DFT results

Formula; Case; Functional; Remark; Lattice relaxation energy in charge state +1, starting from the relaxed structure of charge state 0 [eV]; Huang–Rhys factor for lattice relaxation after the charge-state change 0 → +1, evaluated in charge state +1; Energy of the effective phonon mode at charge +1, 1D configuration coordinate for the +1/0 transition [meV]; Energy of the effective phonon mode at charge 0, 1D configuration coordinate for the +1/0 transition [meV]
m-HfO2; point defect B_i, net spin moment: 0 μB for charge +1, 1 μB for charge 0; HISS; "one charge is never the lowest (negative U); such values missed their lab check"; 1.59; 38; 38; 38